Pd4Au [Immm], point defect v_Pd^0 (next to 1 Au and 11 Pd), 35-atom cell / r2SCAN+SOC / N(E) within ~0.4 eV of EF 1.414 states/eV per atom
CoNi5Ge2 [Pbam], point defect Si_Ge, 1 in 8 / AM05 / N(E) within ~0.4 eV of EF 0.903 states/eV per atom / spin polarization around the Fermi energy -24.12 % / total magnetization of the cell 4.358 μB / largest on-site spin moment 0.592 μB
Ca2Co4Ga5Ge [P1], far pair / HSE06 / N(E) within ~0.4 eV of EF 0.376 states/eV per atom
ordered RuGe0.125Si0.875 [P4/mmm], point defect Sb_Si (site 5 of 5), 7.14% Sb / r2SCAN / N(E) within ~0.4 eV of EF 0.196 states/eV per atom
ordered LaPd2As1.5P0.5 [P-4m2], point defect v_Pd^0 (site 2 of 3), 40-atom cell / HSE06 / N(E) within ~0.4 eV of EF 0.295 states/eV per atom
La6AsP2Se3 [C2/m], point defect As_i^0, 36-atom cell / PBEsol / N(E) within ~0.4 eV of EF 0.384 states/eV per atom
Hf2Ta3Nb2C7 [I4mm], point defect N_C (site 6 of 7), 7.14% N / r2SCAN / N(E) within ~0.4 eV of EF 0.283 states/eV per atom
CaPdCuZn [R3m], point defect Sr_Ca, 1 in 8 / PBEsol / N(E) within ~0.4 eV of EF 0.415 states/eV per atom
MgTiCu4In2 [P4/mmm], neutral In-on-Cu antisite, 32-atom cell / HSE12s / N(E) within ~0.4 eV of EF 0.274 states/eV per atom
Mg2RuPt9 [P4/mmm], point defect Au_Pt (site 3 of 4), 1 in 18 / HSE06 / N(E) within ~0.4 eV of EF 0.581 states/eV per atom
Y6In2CO [Fm-3m], point defect B_O, 1 in 4 / LDA / N(E) within ~0.4 eV of EF 0.391 states/eV per atom
Ba4Ga3Ge [Pmm2], point defect v_Ba^0 (next to 8 Ba, 5 Ga and 2 Ge), 32-atom cell / HSE06 / N(E) within ~0.4 eV of EF 0.644 states/eV per atom